As1 Ge1 In1 S1 (P3m1) | rev-vdW-DF2 | frequency of the lowest Γ-point optical mode (negative values denote imaginary frequencies) 47.94 cm-1